DFT results

We ran DFT-r2SCAN on Al on La's site next to interstitial H in hexagonal La2O3 (P-3m1) (charge -1, Cs symmetry) and found that its average distance between the defect H and its 3 neighbouring La atoms in a supercell of 70 lattice sites sampled at a single k-point is 2.533 angstrom, its average distance between the defect Al and its 4 neighbouring O atoms in a supercell of 70 lattice sites sampled at a single k-point is 1.793 angstrom and its total spin magnetic moment is 0 μ_B.